{"formula": "Si-N cleavage reaction in the SiN_x wet etch by aqueous HF (model cluster SiH(OH)₂-NHSiH₃)", "case": "3 further explicit waters, etchant at 1 mol/L, associative path", "xc": "ωB97M-V/SMD//B3LYP-D4", "remark": "this method missed its lab check", "electronic complexation energy (reactant complex minus separated reactants) [kJ/mol]": -33.7, "electronic energy ΔE of the first TS (formation of the silicon-fluorine bond) with the isolated reactants as zero [kJ/mol]": -23.8, "electronic energy of the adduct intermediate relative to the separated reactants [kJ/mol]": -84.9, "electronic energy of TS2 (Si-N bond cleavage) relative to the separated reactants [kJ/mol]": -70.4, "electronic energy change from the isolated reactants to the product complex [kJ/mol]": -89.8}